gas-phase reaction [InCl2(NMe2)]2 → 2 InCl2(NMe2)
functional: CCSD(T)//PBE0-D3(BJ)
remark: not checked against measurements
heat of dissociation at 298 K: 259.0 kJ/mol

gas-phase reaction [Mg(NHMe)2]2 → 2 Mg(NHMe)2
functional: ωB97M(2)//PBE0-D3(BJ)
remark: not checked against measurements
heat of dissociation at 298 K: 254.5 kJ/mol

gas-phase reaction [CrO2Cl2]2 → 2 CrO2Cl2
functional: CCSD(T)//PBE0-D3(BJ)
remark: not checked against measurements; the program warned about an electronic state; the dimer is a loose pair
heat of dissociation at 298 K: 11.3 kJ/mol

the gas-phase reaction [ZnHMe]2 → 2 ZnHMe
functional: CCSD(T)//PBE0-D3(BJ)
remark: not checked against measurements
heat of dissociation at 298 K: 43.2 kJ/mol

gas-phase reaction Zr2Br8 → 2 ZrBr4
functional: PBE0-D3(BJ)
remark: not checked against measurements
298 K dissociation enthalpy: 34.7 kJ/mol
molar reaction entropy at 298 K, 1 bar: 150 J/(mol K)

gas-phase reaction [Zn(acac)2]2 → 2 Zn(acac)2, acac: acetylacetonato
functional: ωB97M(2)//PBE0-D3(BJ)
remark: not checked against measurements; the dimer is a loose pair
heat of dissociation at 298 K: 57.8 kJ/mol

the gas-phase reaction [Cu(Me-amd)]2 → 2 Cu(Me-amd), Me-amd: N,N'-dimethylacetamidinato
functional: ωB97M(2)//PBE0-D3(BJ)
remark: not checked against measurements
heat of dissociation at 298 K: 447.9 kJ/mol

the gas-phase reaction [B(SiH3)3]2 → 2 B(SiH3)3
functional: PBE0-D3(BJ)
remark: not checked against measurements
heat of dissociation at 298 K: 255.4 kJ/mol
ΔS of reaction at T = 298 K and p = 1 bar: 240 J/(mol K)